Computed values

r2SCAN meta-GGA predicts that In$_8$GaBi$_2$ [Immm] has a CIELAB lightness L* of 93, a color coordinate a* of 0.00, a CIELAB b* (+ yellow, − blue) of 1 and a CIE 1976 a,b chroma of 1.
r²SCAN+rVV10 predicts that BaLaPdS$_3$ [Cmcm] has a CIELAB lightness L* of 50, a color coordinate a* of 3, a CIELAB b* (+ yellow, − blue) of -6 and a CIE 1976 a,b chroma of 7.